Computed values

1. Ag2CdSiTe4 (I-42m), (100) surface, 6.3 Å film: MS-PBEl EA 3.41 eV
2. trigonal CsCaInBr6(11-20) (#149), 7.2 Å slab: PBEsol EA 4.33 eV
3. monoclinic alumina (Al2O3) (#15), (010) surface, 5.7 Å slab: HSE06 EA 3.06 eV; vs experiment: Al2O3 (phase not stated): electron affinity = 1 eV
4. SrPO3F (P21/c), (001) surface, 3.4 Å film: HSEsol EA 1.41 eV
5. tetragonal aluminum antimonide (AlSb) (#136), (100) surface, 7.5 Å slab: HSE06 EA 4.48 eV; vs experiment: AlSb (zincblende, F-43m): electron affinity = 3.64 eV (298 K)
6. monoclinic CaSn2Br6 (#12), 2D sheet, 2-layer-thick film: r²SCAN-L EA 3.88 eV
7. UO3 (P212121), (100) surface, 13.0 Å film: PBEsol EA 5.26 eV
8. trigonal SrPtPdO6(11-20) (#149), 5.2 Å slab: r²SCAN+rVV10 EA 5.88 eV
9. α-BaCu2Se2(010), 8.3 Å slab: HSE06 EA 2.51 eV
10. rhombohedral Y2CBr2 (#166), 2D sheet, layer number N = 1: TASK EA 4.20 eV
11. trigonal Mg2VI6 (#162), 2D sheet, layer number N = 1: rVV10 EA 3.37 eV
12. monoclinic PdSnSe4 (#12), 2D sheet, 2-layer-thick film: HSE06+D3 EA 4.92 eV
13. orthorhombic Rb2TlBr3(010) (#71), 10.1 Å slab: TM EA 1.67 eV
14. Pb2SnS3, (100) film, about 8 Å thick ({110} on the underlying cubic axes), with Zn for the outermost Pb: rVV10 EA 4.44 eV
15. wurtz-stannite Ag2ZnSiS4(010), 13.8 Å slab: r2SCAN EA 3.43 eV
16. Ca4BiTe2Br (I4/mmm), (100) surface, 6.3 Å film: PBEsol EA 2.95 eV
17. Cu2SiSeTe2 (Cmc21), (110) surface, 12.1 Å film: LDA EA 4.80 eV
18. trigonal Hf2CN4(11-20) (#164), 8.8 Å slab: mTASK EA 1.52 eV
19. monoclinic CdHg2Zn2Te5(100) (#5), 5.0 Å slab: AM05 EA 2.86 eV
20. monoclinic aluminum thiophosphate (AlPS4) (#12), 2D sheet, layer number N = 1: HSE06+D3 EA 3.51 eV
21. KVSe2 (P63/mmc), (11-20) surface, 3.5 Å film: HSE06 (remark: doubtful: the cells may differ in a second way, such as a distortion that only some of them made, so their differences needn't come from the stated change) EA 2.92 eV
22. berndtite (tin disulfide) (#164), 2D sheet, 3-layer-thick film: PBEsol+D3 EA 5.22 eV; vs experiment: SnS2 (P-3m1): electron affinity = 4.16 eV (single crystal, 300 K, slight surface contamination, possible band bending, XPS and IPES)
23. RbLiCd3O4 (Cm), (010) surface, 3.7 Å film: GAM EA 2.10 eV
24. trigonal InAlBP3(11-20) (#156), 5.6 Å slab: rMS-RPBEl EA 4.09 eV
25. trigonal SrCa2Te3(10-10) (#164), 11.8 Å slab: LDA EA 2.67 eV
26. orthorhombic HgZnTe2(100) (#33), 7.7 Å slab: r2SCAN EA 3.87 eV
27. monoclinic ScCuSSe(100) (#12), 18.6 Å slab: r²SCAN+D3(BJ) EA 3.97 eV
28. orthorhombic CsKC2(010) (#62), 11.7 Å slab: HSE06 EA 0.68 eV
29. double perovskite La2NiPtO6(010), 11.3 Å slab: PBEsol EA 4.88 eV
30. monoclinic YSc2N3(100) (#11), 11.3 Å slab: LDA EA 3.03 eV
31. monoclinic CdSbP(100) (#5), 4.4 Å slab: HISS EA 3.29 eV
32. rhombohedral LuH2Br (#166), 2D sheet, 2-layer-thick film: HSE06+D3 EA 2.80 eV